formula, space group, theory, remark, enthalpy of mixing ΔH_mix from the P-62m end members ScCuPb and ScMnPb [meV/atom]
Pb3CuMn2Sc3, "Amm2, No. 38", PET-OMat-S (machine-learned potential), doubtful: the cell and its end members may not have kept one structure, 8.146